DFT results

RPBE predicts that interstitial H at the Si-terminated CoSi2(111)/N-terminated WC-type TaN(0001) coincidence interface (one solute atom per 0.86 nm², matched at 7:12 surface cells, rotated by 10.9°, TaN strained by -2.2% and -2.2%) (remark: not checked against measurements; an idealized interface, with no sites tried inside the TaN; a lower structure may exist; the clean interface may be only metastable) has a segregation energy from an interstitial site in bulk CoSi2 (negative if bound) (most stable site) of -0.98 eV. r2SCAN+rVV10 gives beryllium- and silicon-codoped wurtzite GaN, with 16.7% and 16.7% of cation sites occupied, respectively (stress-free, one quasi-random Ga32Be8Si8N48 cell) (remark: not checked against measurements) a static permittivity perpendicular to c (at fixed strain) of 9.94 and a static permittivity along c (at fixed strain) of 10.83. RPBE gives AlN (P63mc) (wurtzite structure, under a constant hydrostatic pressure of 8 GPa) a lattice constant a of 3.107 Å and a lattice constant c of 4.970 Å. r2SCAN predicts that the (B(Si)–C(N)) defect complex in beta-N4Si3 (charge +1, C1 symmetry, local vibrational mode: the 3rd highest of 3, in a phonon gap) (remark: its lab check passed, but had no case like this) has a harmonic wavenumber of 806 cm-1, a harmonic wavenumber (¹³C in place of ¹²C at the defect's C) of 788 cm-1 and a harmonic wavenumber (¹⁵N in place of ¹⁴N at an N 1.56 Å from the defect's C) of 801 cm-1. r2SCAN with half a core hole predicts that an O atom (neighbours In at 2.14 Å (which has 6 O), In at 2.20 Å (5 O), In at 2.21 Å (6 O)) in amorphous 5:1:6 indium-gallium-zinc oxide (defect-free, quenched sample 2, 1 eV broadening, energy scale calibrated to ZnO's measured peak) (remark: not checked against measurements; a learned potential made the glass) has a peak cross-section of the O K-edge absorption (1st of 2 peaks) of 1.12 Mb and a peak cross-section of the O K-edge absorption (2nd of 2 peaks) of 1.13 Mb. r2SCAN+rVV10 gives yttrium-doped wurtzite Al0.75Sc0.25N (8.33% of cation sites) ((0001) film at +2% biaxial strain, one quasi-random Al32Sc12Y4N48 cell) a mean Born effective charge of N (perpendicular to c) of -2.77 e and a mean Born effective charge of N (along c) of -2.98 e. CCSD(T)//ωB97X-D3(BJ) predicts that electron ionization of gaseous ReH with loss of a neutral hydrogen atom to leave Re⁺ + 2e⁻ (remark: not checked against measurements) has a thermochemical threshold energy at 0 K of 9.73 eV. r2SCAN gives an O atom (bonded to 1 In, 1 Ga and 1 Zn; 2.91 Å from the defect) at an O vacancy holding one H (charge -1; as H on metal; the missing O was bonded to 2 In, 1 Ga and 1 Zn; nearest metals Ga at 1.9 Å, Zn at 1.9 Å, In at 2.1 Å, In at 2.3 Å and In at 3.7 Å) in amorphous 3:1:2 indium-gallium-zinc oxide (remark: such values missed their lab check; a learned potential made the glass; metals trap two of the electrons, and in HSE06 such forms are almost never as stable as charge +1) a quadrupole coupling C_Q of ¹⁷O of 4.48 MHz and a field-gradient asymmetry η of 0.10. harmonic transition-state theory on r2SCAN+rVV10//rev-vdW-DF2 gives CHCHCHCCHCO* + O* -> CCHCHCCHCO* + OH* on Ir (111) (remark: the same calculation in rev-vdW-DF2 missed its lab check on barriers) a log10 of the forward rate constant in s⁻¹ (200 °C, per site at unit coverages) of -5.1, a log10 of the forward rate constant in s⁻¹ (300 °C, per site at unit coverages) of -1.7, a log10 of the forward rate constant in s⁻¹ (400 °C, per site at unit coverages) of 0.6 and a log10 of the backward rate constant in s⁻¹ (300 °C, per site at unit coverages) of 0.8. HSE06 gives the point defect Au(i) in zinc-blende Ge0.5Si0.5 (F-43m, No. 216) (remark: a lower state may be missing; a less sure level; unreliable, as a larger cell changes the relaxation energy greatly; this method missed its lab check on levels) a mean phonon energy (hole capture at charge 0) of 23 meV. ωB97M-V/SMD//B3LYP-D4 with 12 explicit outer waters predicts that the aqueous equilibrium [Cr(H2O)6]³⁺ + NH2OH ⇌ [Cr(NH2OH)(H2O)5]³⁺ + H2O (ligand, in any protonation state: hydroxylamine) (remark: this method missed its lab check; the method's mean absolute error on like measurements is 1.8 log units) has a log10 of the binding constant at 25 °C of 5.0 and a standard Gibbs energy of reaction at 25 °C of -28.5 kJ/mol. binary-encounter-Bethe (BEB) theory on Hartree-Fock orbitals with an ωB97M-V threshold predicts that gaseous GeF3Br (name: bromotrifluorogermane) (remark: not checked against measurements) has an electron-impact ionization rate coefficient (Maxwellian electrons, kT = 2 eV) of 7.4e-17 m³/s, an electron-impact ionization rate coefficient (Maxwellian electrons, kT = 3 eV) of 8.3e-16 m³/s, an electron-impact ionization rate coefficient (Maxwellian electrons, kT = 5 eV) of 6.9e-15 m³/s and an electron-impact ionization rate coefficient (Maxwellian electrons, kT = 10 eV) of 4.4e-14 m³/s. r2SCAN gives an interstitial O2 molecule in amorphous In-Zn oxide (In:Zn = 1:5) (charge -2, as a peroxide ion, with O bonded to Zn at 1.93 Å, Zn at 2.22 Å, Zn at 2.23 Å, and O bonded to In at 2.14 Å, In at 2.32 Å) (remark: a learned potential made the glass) a O-O bond length of 1.477 Å, a highest harmonic wavenumber of the defect's atoms, with the host held of 877 cm-1 and a mean Bader charge of that O of -0.69 e. rev-vdW-DF2//r2SCAN+rVV10 predicts that the reaction Hf(MeCp)2Me(OMe) → C14H19HfO* + H* (by C-H scission; Hf(MeCp)2Me(OMe) = methoxo(methyl)bis(methylcyclopentadienyl)hafnium) at a full inhibitor layer of butylphosphonic acid (bound by BuPO3H2 → PC4H10O3* + ½ H2; 5.4 per nm²) on clean (110) facet of W (1.48 nm² cell) (remark: not checked against measurements; from a constrained structure, not a true saddle; the inhibitors move aside, over an unknown barrier) has a transition-state energy (relative to the separated reactants) of 7.92 eV, an activation barrier (from the adsorbed state) of 8.47 eV and a shift of the transition-state energy by the inhibitor (inhibited less uninhibited surface, each at its best site) of 10.32 eV. detailed balance with unit sticking on optB88-vdW//rev-vdW-DF2 gives Rh(EtCp)(CO)2 adsorbed on Rh(111) (remark: the same calculation in rev-vdW-DF2 missed its lab check on binding energies) a log10 of the desorption rate constant in s⁻¹ (200 °C) of -17.1, a log10 of the desorption rate constant in s⁻¹ (300 °C) of -10.9 and a log10 of the desorption rate constant in s⁻¹ (400 °C) of -6.6. HSE06+rVV10 on r2SCAN+rVV10 geometries predicts that one Mg atom adsorbed on free-standing monolayer h-BN perforated by a six-atom (one-ring) hole (where it lands, in a periodic sheet of 66 atoms) has a highest filled level relative to the vacuum (on the atom's side) of -5.80 eV and a lowest empty level relative to the vacuum (on the atom's side) of -3.39 eV. HSE06 predicts that the N dopant at the O site of amorphous In-Ga-O with cation ratio In:Ga = 3:1 (mean over sites, Fermi level at the conduction band minimum, against ½N2 and ½O2) (remark: a learned potential made the glass; not checked against measurements, and a related check on crystals missed) has a formation energy (charge +1) of 5.03 eV and a formation energy (charge -1) of 4.10 eV. ωB97M-V/SMD//B3LYP-D4 with no outer waters gives the [Cu(CH4N2S)(H2O)5]²⁺ complex in water (octahedral, doublet, ligand bound by 1 S; ligand, in any protonation state: thiourea) (remark: a structure keeps a stray imaginary mode) a HOMO energy of -9.454 eV, a LUMO energy (may be a diffuse state) of -1.356 eV, a continuum solvation energy of -836.0 kJ/mol and a dipole moment (about the center of mass) of 8.81 D. harmonic transition-state theory on optB88-vdW//rev-vdW-DF2 gives splitting of chemisorbed SiBrCl3 into adsorbed SiBrCl2 and a chlorine adatom on Si-terminated Mo3Si(110) (remark: the same calculation in rev-vdW-DF2 missed its lab check on barriers; DFT didn't follow the whole path) a log10 of the backward rate constant in s⁻¹ (300 °C, per site at unit coverages) of -0.6 and a log10 of the reaction probability per collision from the gas (300 °C) of -1.2. transition-state theory on optB88-vdW//r2SCAN+rVV10 gives H2 adsorbed on amorphous SiO2 with 4.1 OH per nm², carrying the product of O-H* + Ru(EtCp)(dmpd) → O-Ru(EtCp)* + Hdmpd (1.45 nm² cell) (remark: not checked against measurements; one patch of a glass that a learned potential made; the precursor's own reaction is doubtful; the slab has a lower form) a Arrhenius activation energy of molecular desorption (250 °C) of 0.25 eV, a log10 of the rate constant of molecular desorption in s⁻¹ (150 °C) of 12.3 and a log10 of the rate constant of molecular desorption in s⁻¹ (250 °C) of 12.9. ωB97X-D3(BJ) predicts that the gas-phase insertion reaction of SiH2 with MoF5 giving Mo(SiH2F)F4 has a reaction entropy at 298 K and 1 bar of -147.7 J/(mol K) and a zero-point contribution to the reaction enthalpy of 16.7 kJ/mol. optB88-vdW//r2SCAN+rVV10 predicts that the reaction Mo(cht)(CO)3 → Mo(cht)(CO)2* + CO (Mo(cht)(CO)3 = tricarbonyl(cycloheptatriene)molybdenum) at a full inhibitor layer of acetylacetone (enol) (bound by Hacac + OH* → C5H7O2* + H2O; 3.6 per nm²), less one molecule per cell, on amorphous Al2O3 surface bearing 7.2 OH groups per nm² (1.11 nm² cell) (remark: not checked against measurements; one patch of a glass that a learned potential made; the slab has a lower form) has a reaction energy (from the separated reactants to the adsorbed products) of 1.77 eV and a reaction energy (from the separated reactants to the separated products) of 1.56 eV. a mean-field microkinetic model on RPBE//rev-vdW-DF2 (worse than guessing on published processes) gives two-step thermal ALD of Ru on Ru(10-15), with a Ru(C5H4Et)2 dose followed by a H2O dose (doses: 10 Pa for 2 s then 100 Pa for 10 s, with 5 s purges) (remark: this model missed its lab check; every site acts as a step edge in the model; the precursor already loosens a ligand as it lands; the model has no sink for the precursor's carbon, so any that stays limits growth; no sign that the precursor is stable) a highest temperature of the ALD window (scanned from 50 to 400 °C) of 400 °C. scalar-relativistic LDA gives an isolated pair of neutral Mo and Sb atoms (lowest electronic state found, head-on collision, by centre-of-mass energy) (remark: not checked against measurements) a distance of closest approach (at 1000 eV) of 0.703 Å and a distance of closest approach (at 3000 eV) of 0.503 Å. r2SCAN+rVV10 predicts that the ligand transfer F* + SiCl2(CH3)2 → Cl* + SiFCl(CH3)2, which hands Cl to a top Y atom (originally bonded to 8 F) on YF3(010) (1.66 nm² cell) has a length of the new Cl-Y bond in the product of 2.74 Å. transition-state theory with Eckart tunneling on ωB97M-V//ωB97X-D3(BJ) predicts that Ta(CH3)3Cl2 + SiH4 → Ta(SiH3)(CH3)2Cl2 + CH4 (silylation, gas phase) (remark: not checked against measurements) has a log10 of the rate constant in cm³ molecule⁻¹ s⁻¹ (100 °C, high-pressure limit) of -31.4, a log10 of the rate constant in cm³ molecule⁻¹ s⁻¹ (200 °C, high-pressure limit) of -27.6, a log10 of the rate constant in cm³ molecule⁻¹ s⁻¹ (300 °C, high-pressure limit) of -25.1 and a log10 of the rate constant in cm³ molecule⁻¹ s⁻¹ (400 °C, high-pressure limit) of -23.3. HSE06 on r2SCAN geometries gives an O atom (bonded to 4 Zn at 1.97 to 2.02 Å) in amorphous In-Zn-O with In:Zn = 1:3 (defect-free, quenched sample 3) (remark: such values missed their lab check; a learned potential made the glass) a quadrupole coupling C_Q of ¹⁷O of -2.26 MHz. PBEsol predicts that Al3Ta (I4/mmm, No. 139) (D022 structure, in tension along [001], other stresses relaxed) (remark: not checked against measurements; in r2SCAN an instability sets in before the peak) has an engineering tensile strain at the peak stress of 25 %. transition-state theory on optB88-vdW//r2SCAN+rVV10 gives HfCl4 adsorbed on a full inhibitor layer of aniline (bound by aniline → C6H6N* + H*; 2.7 per nm²) on bare (010) surface plane of NiSi (Pnma indexing, shortest cell edge along b) (1.13 nm² cell, gas at 10 Pa) (remark: not checked against measurements; the slab has a lower form; with estimated vibrations) a log10 of the equilibrium fractional coverage by the intact molecule, ignoring reactions (250 °C) of -3.0. PBE0-D3(BJ)//ωB97X-D3(BJ) gives the reactant complex of the gas-phase oxidative addition Ru(tmm)(CO)2 + CH3OH → RuH(CH3O)(tmm)(CO)2 (singlet; tmm: trimethylenemethane) (remark: not checked against measurements) an enthalpy at 298 K relative to the separated reactants of -72.9 kJ/mol. binary-encounter-Bethe (BEB) theory on Hartree-Fock orbitals with an ωB97M-V threshold predicts that gaseous Cu(N2) (name: (dinitrogen)copper) (remark: not checked against measurements; Hartree-Fock's electronic state may differ from DFT's) has a peak total electron-impact ionization cross section of 6.26 Å² and an electron energy at the peak of the ionization cross section of 88 eV. PBEsol predicts that Cu4InY (F-43m, No. 216) (r2SCAN structure) (remark: its Fermi surface is small, so slight doping could change this greatly) has a mean Fermi velocity of 4.58 ×10⁵ m/s.